Simulation summary

r2SCAN+rVV10 run on SrIn₂SnO₆ (R3̄), (112̄0) surface plane, 8.3 Å film finished: ionization potential (IP) = 6.70 eV
N12 run on YFBr₂ (P6₃/mmc), freestanding sheet, 3 layers finished: ionization potential (IP) = 7.28 eV